Calculated properties

Ba<sub>2</sub>Au<sub>2</sub>In (space group Cmmm) by r2SCAN → nearest-neighbour Au–Au distance 2.94 Å, d<sub>NN</sub>(Au–In) 3.04 Å, d<sub>NN</sub>(Ba–Au) 3.33 Å
Sc<sub>2</sub>HfZn<sub>2</sub> (space group Cmcm) by r2SCAN → imaginary part of the dielectric constant due to interband transitions at 0.5 eV 46, imaginary part of the dielectric constant due to interband transitions at 0.75 eV 28, imaginary part of the dielectric constant due to interband transitions at 1 eV 26, imaginary part of the dielectric constant due to interband transitions at 1.25 eV 23, imaginary part of the dielectric constant due to interband transitions at 1.5 eV 22, imaginary part of the dielectric constant due to interband transitions at 2 eV 20
Ta<sub>6</sub>Ru<sub>5</sub>Pd (space group Immm) by r2SCAN → average Bader volume of Ta 13.7 Å³, average Bader volume of Ru 18.1 Å³, average Bader volume of Pd 17.2 Å³
Cd3BeO4 (space group Pmn21) by r2SCAN with spin–orbit coupling → spin splitting ΔE<sub>VB</sub> 0.00 meV, conduction-band spin splitting 0.00 meV
ZrPt<sub>2</sub> (space group I4/mmm) by r2SCAN → 4d orbital population per Zr atom (occupied states) 2.9, E<sub>F</sub>-referenced center of mass of the occupied Zr 4d partial DOS -2.79 eV, 5d orbital population per Pt atom (occupied states) 9.0, E<sub>F</sub>-referenced center of mass of the occupied Pt 5d partial DOS -2.88 eV
Ba<sub>4</sub>SnAs<sub>4</sub> (space group P4<sub>2</sub>/nmc) by r2SCAN+rVV10 → convex hull distance ΔE<sub>hull</sub> 24 meV per atom, crystal binding energy relative to isolated atoms 3.92 eV atom⁻¹, density ρ 5.10 g/cm3, DFT+SOC formation energy -1.189 eV atom⁻¹
Y3Rh2PdIn3 (space group P-62m) by r2SCAN → C11 139 GPa, C12 87.5 GPa, C13 87.5 GPa, C33 124 GPa, C44 49.5 GPa
Li<sub>2</sub>HgGa<sub>2</sub>Br<sub>6</sub> (space group P-1) by r2SCAN+rVV10 → modulus of the gallium nuclear quadrupole coupling e²Qq/h 41.0 MHz, highest NQR transition frequency for Ga 21.2 MHz